Formula  Space group  Case  Method  Remark  Result
a free-standing (001) film of 2 cation layers cut from tetragonal (P42/nmc) Hf0.5Zr0.5O2  -  indexed on a 3.6 × 3.6 × 5.2 Å cell, Hf and Zr in alternate planes, with 2 × (O replaced by 2 F) on each face per 26 Å² cell  r²SCAN+rVV10  not checked against measurements; the film left that phase as it relaxed, and what it became depends on the search  mean cation–anion bond length in cation layer 1 (numbered from the surface, average of the two faces) 2.095 Å
elementary step SiBr₃CH₃* + * → SiBr₂CH₃* + Br* on NbSi₂(101̄2) with Si termination  -  -  harmonic transition-state theory on RPBE//rev-vdW-DF2  the surface itself rearranges; the reactant is unbound in this method, so this means little  log10 of the forward rate constant in s⁻¹ at 200 °C 6.8; log10 of the forward rate constant in s⁻¹ at 300 °C 7.8; log10 of the forward rate constant in s⁻¹ at 400 °C 8.5
H-terminated Si(001)-(2×1)  -  gain peak (mostly the scissor of BH2 bonded to Ge and Si) in the infrared difference spectrum (after less before, reacting groups only, field normal to the surface, 20 cm-1 line width) of the step BH3(g) + H* → BH2* + H2(g) (at a surface Ge atom next to Si), 2.4 nm² supercell  r²SCAN+rVV10  the product may have lower forms  harmonic frequency 1084 cm^-1
a free-standing (110) film of 4 cation layers cut from polar orthorhombic (Pmn21) HfO2  -  indexed on a 3.4 × 5.1 × 3.8 Å cell, bare  LDA on r²SCAN+rVV10 geometries  not checked against measurements  surface energy (mean of both faces) 1.6 J m-2; E_rel (reference: bulk monoclinic P21/c) 676.0 meV per cation; polymorph energy of the bulk from which the slab was cut, measured from the monoclinic (P21/c) bulk 101.0 meV per cation; absolute vacuum-level difference between the two surfaces 0.01 eV
InGaZnO₄ in the amorphous state  -  O atom (bonded to 2 In and 1 Ga; 3.51 Å from the defect) at an O vacancy (charge +2; the missing O was bonded to 3 In and 1 Zn; nearest metals In at 2.2 Å, Zn at 2.3 Å, In at 2.4 Å, In at 2.6 Å and Ga at 3.1 Å)  HSE06 on r²SCAN geometries  such values missed their lab check; a learned potential made the glass  ¹⁷O quadrupole coupling C_Q (eQV_zz/h) 4.18 MHz
aqueous-phase reaction between H₂O and SiH₂(OH)(SiH₂F) forming SiH₃F and SiH₂(OH)₂  -  1 M in pure H2O, no dissociation, no explicit solvent waters  ωB97M-V/C-PCM//B3LYP-D4  checked against only a few measurements  reaction Gibbs energy ΔrG at 25 °C -131.6 kJ/mol
β-Si₃N₄ (0001) surface with NH₂ and NH densities of 6.0 and 6.0 nm⁻², respectively  -  reaction N-H* + SiMe3(NMe2) → N-SiMe2(NMe2)* + CH4 (first ligand exchange), surface cell area 1.50 nm²  r²SCAN+rVV10  -  Si-N internuclear distance across the new bond in the optimized product structure 1.72 Å
Ga₂O₃ in the amorphous state  -  O atom (bonded to 4 Ga at 1.85 to 2.12 Å), quenched structure 2, no defects  r²SCAN with semicore states  such values missed their lab check; a learned potential made the glass  ¹⁷O quadrupole coupling C_Q (eQV_zz/h) -2.18 MHz
gas-phase reaction AsH2(NHtBu) → AsH2(NH2) + Me2C=CH2  -  -  CCSD(T)//PBE0-D3(BJ)  not checked against measurements  HTS − H_reactants at 298 K, single step 279.8 kJ/mol
amorphous multicomponent oxide with In, Ga and Zn cations in a mole ratio of 2:1:1  -  O atom (of a hydroxyl; neighbours Zn at 2.01 Å (which has 4 O), In at 2.29 Å (6 O), In at 2.40 Å (5 O); H at 0.993 Å; 0.99 Å from the defect) at interstitial H (charge +1; as a hydroxyl; nearest metals Zn at 2.3 Å, Zn at 2.3 Å, In at 2.6 Å, Ga at 2.8 Å and In at 3.0 Å)  r2SCAN  such values missed their lab check; a learned potential made the glass  ¹⁷O quadrupole coupling C_Q (eQV_zz/h) -4.32 MHz; ηQ 0.40
α-AlF₃(011̄2), five-coordinated site  -  reaction Al(Me2amd)3* → Al vacancy + Al(Me2amd)3(g) (Me2amd = N,N'-dimethylacetamidinate) at a top Al atom (originally bonded to 5 F), surface unit cell of 1.92 nm²  rev-vdW-DF2//r²SCAN+rVV10  not checked against measurements; a state may be metastable  desorption energy of the volatile etch product 3.85 eV
gas-phase DEA reaction e⁻ + C₂H₆ → CH₃⁻ + CH₃  -  parent molecule: ethane  r²SCAN-D4//ωB97X-D3(BJ)  not checked against measurements  thermodynamic threshold energy at 0 K 3.58 eV
Ir  Fm3̄m  N-O pair, with N interstitial and O substituting off-center for Ir,, periodic simulation cell of 108 sites  RPBE on rescaled r²SCAN geometries  not checked against measurements; may include binding to the vacancy beside O; the interaction reaches far, so further shells and periodic images may matter; only an order of magnitude, with no vibrational entropy  equilibrium log₁₀[c_pair/(c1 c2)] in dilute solution at 100 °C (c1 and c2 for unpaired atoms, all concentrations per host atom) 11.0; equilibrium log₁₀[c_pair/(c1 c2)] in dilute solution at 400 °C (c1 and c2 for unpaired atoms, all concentrations per host atom) 6.2
the reaction CHCHO* + O* → CHCO* + OH* on Mo(111)  -  -  harmonic transition-state theory on rev-vdW-DF2  this method missed its lab check on barriers  log10 of the site-normalized forward rate constant in s⁻¹ at unit coverages, 200 °C -0.5; log10 of the site-normalized forward rate constant in s⁻¹ at unit coverages, 300 °C 1.8; log10 of the site-normalized forward rate constant in s⁻¹ at unit coverages, 400 °C 3.4; log10 of the reverse rate constant in s⁻¹ at 300 °C, per site at unit coverages 2.6
one La interstitial in hydrogenated amorphous silicon carbide, a-SiC:H, at 42% H  -  cell average, taking the minimum-energy configuration from each cell  r2SCAN  not checked against measurements; the glass is a bond-switching model  E(3+/1+) - E_VBM 0.13 eV
AlAs  F4̄3m  substitutional Bi on the As sublattice at an anti-phase boundary on (110), after in-plane rigid-body translation from the ideal configuration, in the 0 charge state  r2SCAN  not checked against measurements; the reference site may not be converged  segregation energy at the site closest to the fault plane (negative = bound) -0.463 eV